Computed values

Q: What does scalar-relativistic PBE0 give for an isolated K⁰–Zr⁰ atom pair (lowest electronic state found, relative to the separate atoms) (remark: not checked against measurements)?
A: The interaction energy (2 Å apart) is 2.826 eV, the interaction energy (2.2 Å apart) is 1.251 eV, the interaction energy (2.4 Å apart) is 0.461 eV, the interaction energy (2.6 Å apart) is -0.023 eV and the interaction energy (2.8 Å apart) is -0.343 eV.

Task: estimate the scalar-relativistic Hartree-Fock result for an isolated Na⁰–Tc⁰ atom pair (lowest electronic state found, relative to the separate atoms) (remark: not checked against measurements).
Answer: interaction energy (1.8 Å apart) 5.244 eV, interaction energy (2 Å apart) 3.041 eV, interaction energy (2.2 Å apart) 1.869 eV and interaction energy (2.4 Å apart) 1.216 eV

Task: estimate the scalar-relativistic ωB97M-V result for an isolated pair of neutral Ne and I atoms (lowest electronic state found, relative to the separate atoms) (remark: not checked against measurements).
Answer: interaction energy (0.2 Å apart) 9511.0 eV, interaction energy (0.25 Å apart) 5860.7 eV, interaction energy (0.3 Å apart) 3886.2 eV, interaction energy (0.35 Å apart) 2714.1 eV, interaction energy (0.4 Å apart) 1938.2 eV and interaction energy (0.45 Å apart) 1400.6 eV

Q: What does scalar-relativistic r2SCAN give for an isolated Cu⁰–Sn⁰ atom pair (lowest electronic state found, relative to the separate atoms) (remark: not checked against measurements)?
A: The interaction energy (1.3 Å apart) is 38.28 eV, the interaction energy (1.4 Å apart) is 23.70 eV, the interaction energy (1.5 Å apart) is 14.46 eV, the interaction energy (1.6 Å apart) is 8.468 eV, the interaction energy (1.8 Å apart) is 1.781 eV and the interaction energy (2 Å apart) is -1.004 eV.

Q: What does scalar-relativistic r2SCAN give for an isolated pair of neutral Ca and Mo atoms (lowest electronic state found, relative to the separate atoms) (remark: not checked against measurements)?
A: The interaction energy (0.6 Å apart) is 855.5 eV, the interaction energy (0.7 Å apart) is 517.2 eV, the interaction energy (0.8 Å apart) is 311.2 eV, the interaction energy (0.9 Å apart) is 189.3 eV, the interaction energy (1 Å apart) is 120.0 eV and the interaction energy (1.1 Å apart) is 77.10 eV.

Q: What does scalar-relativistic ωB97M-V give for an isolated Si⁰–Cr⁰ atom pair (lowest electronic state found, relative to the separate atoms) (remark: not checked against measurements)?
A: The interaction energy (1.6 Å apart) is 3.358 eV, the interaction energy (1.8 Å apart) is 0.513 eV and the interaction energy (2 Å apart) is -0.706 eV.

Task: estimate the scalar-relativistic ωB97M-V result for an isolated F⁰–Au⁰ atom pair (lowest electronic state found, relative to the separate atoms) (remark: not checked against measurements).
Answer: interaction energy (0.25 Å apart) 6848.5 eV, interaction energy (0.3 Å apart) 4399.7 eV, interaction energy (0.35 Å apart) 2945.7 eV, interaction energy (0.4 Å apart) 2052.9 eV, interaction energy (0.45 Å apart) 1472.1 eV and interaction energy (0.5 Å apart) 1072.3 eV

Q: What does scalar-relativistic PBE0 give for an isolated B⁰–Mn⁰ atom pair (lowest electronic state found, relative to the separate atoms) (remark: not checked against measurements)?
A: The interaction energy (0.35 Å apart) is 749.8 eV, the interaction energy (0.4 Å apart) is 536.2 eV, the interaction energy (0.45 Å apart) is 395.1 eV, the interaction energy (0.5 Å apart) is 295.2 eV, the interaction energy (0.6 Å apart) is 164.2 eV and the interaction energy (0.7 Å apart) is 90.95 eV.

Task: estimate the scalar-relativistic ωB97M-V result for an isolated Si⁰–Zn⁰ atom pair (lowest electronic state found, relative to the separate atoms) (remark: not checked against measurements).
Answer: interaction energy (1.1 Å apart) 40.28 eV, interaction energy (1.2 Å apart) 26.79 eV, interaction energy (1.3 Å apart) 17.91 eV, interaction energy (1.4 Å apart) 11.86 eV, interaction energy (1.5 Å apart) 7.670 eV and interaction energy (1.6 Å apart) 4.764 eV

Task: estimate the scalar-relativistic CCSD(T) result for an isolated pair of neutral V and Ba atoms (lowest electronic state found, relative to the separate atoms) (remark: not checked against measurements).
Answer: interaction energy (0.4 Å apart) 3848.9 eV, interaction energy (0.45 Å apart) 2784.5 eV, interaction energy (0.5 Å apart) 2015.9 eV, interaction energy (0.6 Å apart) 1093.2 eV, interaction energy (0.7 Å apart) 643.3 eV and interaction energy (0.8 Å apart) 405.7 eV

Task: estimate the scalar-relativistic CCSD(T) result for an isolated Br⁰–Sb⁰ atom pair (lowest electronic state found, relative to the separate atoms) (remark: not checked against measurements; less sure, as one determinant describes the pair poorly).
Answer: interaction energy (0.4 Å apart) 5070.2 eV

Task: estimate the scalar-relativistic MP2 result for an isolated Sr⁰–I⁰ atom pair (lowest electronic state found, relative to the separate atoms) (remark: not checked against measurements).
Answer: interaction energy (1.5 Å apart) 45.47 eV, interaction energy (1.6 Å apart) 32.28 eV, interaction energy (1.8 Å apart) 15.58 eV, interaction energy (2 Å apart) 6.365 eV, interaction energy (2.2 Å apart) 1.348 eV and interaction energy (2.4 Å apart) -1.301 eV

Task: estimate the scalar-relativistic CCSD(T) result for an isolated Mg⁰–Si⁰ atom pair (lowest electronic state found, relative to the separate atoms) (remark: not checked against measurements).
Answer: interaction energy (2.4 Å apart) -0.826 eV

Task: estimate the scalar-relativistic PBE0 result for an isolated Ca⁰–Rb⁰ atom pair (lowest electronic state found, relative to the separate atoms) (remark: not checked against measurements).
Answer: interaction energy (3.25 Å apart) 0.432 eV, interaction energy (3.5 Å apart) 0.118 eV and interaction energy (3.75 Å apart) -0.069 eV

Q: What does scalar-relativistic r2SCAN give for an isolated As⁰–Ag⁰ atom pair (lowest electronic state found, relative to the separate atoms) (remark: not checked against measurements)?
A: The interaction energy (1.4 Å apart) is 25.77 eV, the interaction energy (1.5 Å apart) is 15.71 eV, the interaction energy (1.6 Å apart) is 9.240 eV, the interaction energy (1.8 Å apart) is 2.331 eV, the interaction energy (2 Å apart) is -0.503 eV and the interaction energy (2.2 Å apart) is -1.540 eV.

Task: estimate the scalar-relativistic MP2 result for an isolated pair of neutral K and V atoms (lowest electronic state found, relative to the separate atoms) (remark: not checked against measurements).
Answer: interaction energy (0.25 Å apart) 5332.2 eV, interaction energy (0.3 Å apart) 3500.0 eV, interaction energy (0.35 Å apart) 2386.7 eV, interaction energy (0.4 Å apart) 1672.0 eV, interaction energy (0.45 Å apart) 1205.3 eV and interaction energy (0.5 Å apart) 895.9 eV